germanium, Hg on a lattice site, at the measured lattice, charge 0, spin 1, about C3v symmetry, nucleus: Ge with 4 Ge at 2.42 to 2.45 Å, 4.1 Å from the atom with the most spin, mean of 3 alike | PBEsol on HSE06 geometries (remark: the ground state is unsure; probably depends on the cell's size; sensitive to the k-mesh; the isotropic part lacks core polarization) | isotropic component of the germanium-73 hyperfine tensor: 0.47 MHz | ⁷³Ge axial hyperfine parameter b (defined by A∥ = a + 2b): -0.22 MHz